{"formula": "rhombohedral Ca2Mg2Cu6Zn9", "sg": "R-3m", "case": "(12-32) face", "xc": "r²SCAN", "surface energy [J/m2]": 1.1}
{"formula": "hexagonal CaCu2Si", "sg": "P6_3/mmc", "case": "(0001) face", "xc": "r²SCAN", "surface energy [J/m2]": 1.0}
{"formula": "tetragonal Zr2Rh2GeTe", "sg": "P-4m2", "case": "(101) face", "xc": "GGA-PBEsol", "remark": "may be polar", "surface energy [J/m2]": 1.7}
{"formula": "monoclinic Cd4Sb3As", "sg": "P2_1", "case": "temperature: 600, bands: hse06, carriers: holes, doping: 19", "xc": "r²SCAN's bands fitted to HSE06's (with spin-orbit coupling)", "energy gap E_g of the band structure used, at the HSE06+SOC level [eV]": 0.35}